According to r2SCAN+rVV10, 4-hydroxypent-3-en-2-one adsorbed on the bare Ti(0001) surface (molecular adsorbate, areal density 0.84 nm⁻²) (remark: the slab's magnetism is unchecked; the slab's magnetism is probably much exaggerated; at best metastable, as a reacted form is lower in r2SCAN+rVV10) has a work function change on adsorption of -0.70 eV and a magnitude of the adsorbate's Hirshfeld spin moment of 0.38 μB.